Calculated properties

With DFT (r2SCAN), we obtain for a Zn atom (bonded to 4 O; 2.75 Å from the defect) at interstitial H (charge +1; as a hydroxyl; nearest metals Ga at 2.5 Å, Zn at 2.7 Å, Zn at 2.7 Å, In at 2.8 Å and Zn at 2.8 Å) in a-InGaZnO4 (cooling rate 3 K/ps) (remark: such values missed their lab check; a learned potential made the glass) a quadrupole coupling C_Q of ⁶⁷Zn of -18.5 MHz and a field-gradient asymmetry η of 0.52.
Calculations on CH3CHCHCH2(ads) → CH2CHCHCH2(ads) + H(ads) on the Ru(0001) surface with RPBE//rev-vdW-DF2 yield an activation barrier from the adsorbed reactant of 0.47 eV.
With transition-state theory on rev-vdW-DF2//r2SCAN+rVV10, we obtain for the reaction [C4H9O3P]H* + Ru(EtCp)2 → [C4H9O3P]Ru(EtCp)* + EtCpH (Ru(EtCp)2 = bis(ethylcyclopentadienyl)ruthenium) at a full inhibitor layer of butylphosphonic acid (bound by BuPO3H2 + OH* → PC4H10O3* + H2O; 3.4 per nm²) on a-SiO2 with a surface OH coverage of 4.1 per nm² (1.45 nm² slab cell, gas phase at 10 Pa) (remark: not checked against measurements; an upper limit; assumes that the by-product leaves freely; from a constrained structure, not a true saddle; one patch of a glass that a learned potential made; the final products' energy is unknown; the slab has a lower form; with estimated vibrations) a log10 of the net rate per site in s⁻¹, ignoring competing reactions (150 °C) of -31.7, a log10 of the net rate per site in s⁻¹, ignoring competing reactions (250 °C) of -26.3 and a log10 of the net rate per site in s⁻¹, ignoring competing reactions (350 °C) of -22.6.
With r2SCAN ΔSCF on r2SCAN+rVV10 geometries, we obtain for an In atom (bonded to 3 I) of gaseous indium triiodide (InI3) (isolated molecular species) (remark: its lab check passed, but lacked some of these elements; its calibration, in a metal, may not carry over) a core-level In 3d5/2 binding energy (from the vacuum level, calibrated to one measured line) of 452.42 eV.
With DFT (r2SCAN), we obtain for As incorporated on the O sublattice (As_{O}) in monoclinic HfO2 [P2_1/c, No. 14] (4-fold Hf-coordinated O site, mean distance 2.20 Å, total magnetic moment 0 μB for q = +3 and 1 μB for q = +2, metastable configuration for q = +2) (remark: it has rearranged away from the named sites; one charge is never the lowest (negative U); from an extrapolated curve; such values missed their lab check) a relaxation energy (charge +2, from the geometry of charge +3) of 1.50 eV and a Huang Rhys factor (charge +2, from the geometry of charge +3) of 54.
With r2SCAN+rVV10, we obtain for single Mn atom on freestanding h-BN monolayer with a 21.8° tilt grain boundary of pentagon-heptagon (5-7) pairs containing N-N bonds (adatom arriving from the upper side, at its relaxed position) a Bader charge of Mn of 0.08 e, a Hirshfeld moment of Mn of 5.00 μB, a net spin moment of 5 μB, a shortest Mn-N distance of 3.25 Å and a shortest Mn-B distance of 3.54 Å.
With ωB97M-V/SMD//B3LYP-D4, we obtain for the aqueous reaction H2O + Y(OH)2(OSi(OH)3)(H2O) → Si(OH)4 + Y(OH)3(H2O) (undissociated molecules at 1 mol/L in pure water, no explicit solvent) (remark: checked against only a few measurements) a Gibbs energy of reaction at 25 °C of 25.5 kJ/mol and an electronic energy of reaction of 57.0 kJ/mol.
Calculations on (CH3)3CNH2(ads) → (CH3)3CNH(ads) + H(ads) on the Mo(321) surface with RPBE//rev-vdW-DF2 yield an activation barrier from the adsorbed reactant of 0.72 eV and an energy of the transition state relative to the gas-phase reactant of 0.11 eV.